Calculated properties

Q: What does PW91 give for LiAgP2S6 [C2] (-1% biaxial strain in the (010) plane) (remark: doubtful)?
A: The hole effective mass (harmonic mean over directions) is 0.957 m₀.

Task: estimate the LAK result for zinc-blende GaSb [F-43m].
Answer: theoretical lowest direct bandgap 0.179 eV
In the lab, GaSb (F-43m) shows a band gap of 0.68 eV (sphalerite, 298 K).

Task: estimate the MACE-MPA-0 (machine-learned potential) result for In5Al2P2As5 [R3m] (+1% uniaxial strain along [0001]).
Answer: average volume per atom 27.0 Å³ per atom

Q: What does DFT-LDA give for SnTi3C2Ge2 [P3m1]?
A: The DOS near EF (about ±0.2 eV) is 0.496 states/eV per atom.

Task: estimate the r2SCAN meta-GGA result for ScPO4 [I-4] (remark: doubtful).
Answer: conduction-band effective mass 0.68 m₀

Task: estimate the PBEsol+D3 result for a sheet of As2S3 (-1% uniaxial strain in its plane, at right angles to a shortest lattice vector).
Answer: ionisation energy 5.51 eV

Q: What does DFT (PBEsol) give for HfCo6Ge4Si2 [P-6m2] (+1% biaxial strain in the (11-20) plane)?
A: The DOS near EF (about ±0.4 eV) is 0.692 states/eV per atom, the total energy per atom referenced to zero strain is 3.350 meV atom⁻¹ and the avg. in-plane stress (+ = tension) is 4.352 GPa.

Q: What does DFT (PBEsol) give for ordered Ge0.375Si0.625 [Cm] (+3% uniaxial strain along [100])?
A: The total energy per atom referenced to zero strain is 8.845 meV atom⁻¹ and the uniaxial stress (tension positive) is 4.589 GPa.

Q: What does DFT (PBEsol) give for ordered In0.5Al0.5P [P3m1] (on the lattice of GaAlP2)?
A: The nearest-neighbor distance averaged over all atoms is 2.322 Å and the average of the 4 shortest interatomic distances from the In site is 2.422 Å.

Task: estimate the PBE+D3(BJ) result for PtO2 [P63mc] (-1% uniaxial strain along [1-100]).
Answer: strain averaged over the two transverse directions 0.333 %

Task: estimate the HSE06@PBE result for ordered In0.5Al0.5As0.875Sb0.125 [Pm] (+1% biaxial strain in the (001) plane).
Answer: theoretical energy gap 0.88 eV

Task: estimate the DFT (PBEsol) result for InGa2AlO6 [R3] (-2.4% biaxial strain in the (0001) plane).
Answer: static dielectric constant κ 12.9

Q: What does MEAM (force field) give for TiAl [P4/nmm] (remark: without LO-TO splitting)?
A: The highest Γ-point phonon frequency is 357 cm⁻¹.

Q: What does DFT (PBEsol) give for Pt6GeAl [P4/mmm] (at 1.5 GPa)?
A: The average volume per atom is 14.7 Å³ per atom.

Q: What does SevenNet-l3i5 (machine-learned potential) give for ordered Sn0.25Si0.75O2 [C2/m]?
A: The average volume per atom is 9.0 Å³ per atom.

Task: estimate the vdW-DF-C09 result for W2MoReS8 [P-6m2] (+4.5% shear strain between [1-100] and [0001]).
Answer: theoretical energy gap 0.00 eV